DFT results

An O atom (bonded to 1 In, 1 Ga and 1 Zn; 3.55 Å from the defect) at an O vacancy holding two H (charge +2; as one H on metal and a hydroxyl; the missing O was bonded to 2 In and 1 Ga; nearest metals Ga at 1.8 Å, In at 2.1 Å, In at 3.0 Å, Ga at 3.7 Å and Ga at 3.7 Å) in amorphous InGaZnO4 was studied in HSE06 on r2SCAN geometries (remark: such values missed their lab check; a learned potential made the glass), where its C_Q (e²qQ/h) of ¹⁷O equals 6.04 MHz.